Simulation summary

Formula & Symmetry & System & Functional & Remark & D(E) averaged from about 0.2 eV below to about 0.2 eV above EF [states/eV per atom] \\
\hline
trigonal YAl₂Ge₂ & P3̄m1 & - & PBEsol & - & 0.306 \\
orthorhombic TiMo & Cmmm & (010) facet, 4.6 Å thick & r2SCAN & - & 0.966 \\
tetragonal ThGeTe & I4/mmm & (100) facet, 6.3 Å thick & r2SCAN & doubtful & 0.462 \\
trigonal SnGe₃ & P3m1 & - & rSCAN & - & 0.047 \\